Calculated properties

intermetallic Ti₃Rh₅ [Pbam], [100], [001] shear strain component = +3.38%; DFT-LDA; density of states within about 0.4 eV of the Fermi level: 0.524 states/eV per atom
PbSiCSn [P3m1]; DFT (PBE); density of states within about 0.4 eV of the Fermi level: 0.339 states/eV per atom
WFe₂ Laves phase, using the TiFe₂ cell parameters; DFT (PBEsol) (remark: doubtful); density of states within about 0.4 eV of the Fermi level: 1.192 states/eV per atom; spin polarisation near the Fermi level: 5.36 %; largest spin moment on one atom: 0.989 μB
hafnium molybdenum nitride HfMoN₂ [P3m1]; DFT (PBE); density of states within about 0.4 eV of the Fermi level: 0.366 states/eV per atom
manganese chromium oxide Mn₃Cr₃O₈ [R3̄m]; DFT (PBE) (remark: not the ground state); density of states within about 0.4 eV of the Fermi level: 0.213 states/eV per atom; spin polarisation near the Fermi level: 74.27 %; largest spin moment on one atom: 3.869 μB
Nb₈CN₇ [C2/m]; optB88-vdW; density of states within about 0.4 eV of the Fermi level: 0.284 states/eV per atom
vanadium tungsten niobium sulfide VW₂NbS₈ [P3m1], +0.75% equibiaxial strain in (0001); vdW-DF2 (remark: doubtful: the average over energy may be far from the value at the Fermi level itself, and can even change the other way); density of states within about 0.4 eV of the Fermi level: 0.297 states/eV per atom; spin polarisation near the Fermi level: -14.69 %
vanadium molybdenum silicide VMo₄Si₁₀ [I4/mmm]; vdW-DF-cx; density of states within about 0.4 eV of the Fermi level: 0.201 states/eV per atom